Computed values

GeH₄/Si(111):H, with each top-layer Si bonded to a single H, associative (non-dissociative) adsorption at 0.87 nm⁻² / r2SCAN+rVV10 / d_min(Ge_ads···H_surf), nonbonded 3.03 angstrom / largest change in d(Ge–H) from the free to the adsorbed molecule 0.002 angstrom